Calculated properties

hydroxylated monoclinic HfO2(001) surface (7.6 bridging OH/nm²), surface O atom (bonded to 2 Hf, and to Hf of the adsorbate; level with the adsorbate-free surface's top heavy atom) beside reacted HfCp(NMe2)3 (turned into C11H24HfN3 (with H from the slab, on Hf and O)), adsorbate coverage of 0.95 per nm²
functional: HSE06 ΔSCF on r2SCAN+rVV10 geometries
remark: its lab check passed, but had no case like this; other products may be lower
O 1s BE (vs. E_vac of the adsorbate-free surface, one-point calibration to experiment): 535.22 eV
oxygen 1s core-electron binding energy shift (ΔCEBE) from the same level in the substrate: -0.09 eV

α-cristobalite SiO2(101) surface with 4.9 single silanol groups per nm², surface O atom (bonded to H and Si, and to Al of the adsorbate; 0.1 Å below the adsorbate-free surface's top heavy atom) beside the adsorbed product of the step O-AlEt2* + O3 → O-AlEt(OOOEt)* (earlier: AlEt3 monomer binds at O-H and loses Et as C2H6), adsorbate coverage of 0.61 per nm²
functional: PBEsol ΔSCF on r2SCAN+rVV10 geometries
remark: its lab check passed, but had no case like this; the product may have lower forms
O 1s BE (vs. E_vac of the adsorbate-free surface, one-point calibration to experiment): 539.79 eV
oxygen 1s core-electron binding energy shift (ΔCEBE) from the same level in the substrate: 1.85 eV

p(2×2) asymmetric-dimer phase of clean Si0.5Ge0.5(100), O atom (bonded to H and O) of intact adsorbed H2O2, adsorbate coverage of 0.82 per nm²
functional: r2SCAN ΔSCF on r2SCAN+rVV10 geometries
remark: one random arrangement of the alloy; at best metastable, as a reacted form is lower; less sure, as electrons probably drifted into a level that the hole pulls down
O 1s BE (vs. E_vac of the adsorbate-free surface, one-point calibration to experiment): 537.30 eV

pristine α-Al2O3(0001), surface O atom (bonded to Al, and to W of the adsorbate; 0.5 Å above the adsorbate-free surface's top heavy atom) beside the adsorbed product of the step WF5* → WF4* + F* (earlier: WF6 dissociates at its bond to F), adsorbate coverage of 0.73 per nm²
functional: r2SCAN ΔSCF on r2SCAN+rVV10 geometries
remark: its lab check passed, but had no case like this; the product may have lower forms; less sure, as electrons probably drifted into a level that the hole pulls down
O 1s BE (vs. E_vac of the adsorbate-free surface, one-point calibration to experiment): 537.43 eV
oxygen 1s core-electron binding energy shift (ΔCEBE) from the same level in the substrate: 2.10 eV
relaxation contribution to the O 1s chemical shift with respect to the substrate peak: -0.89 eV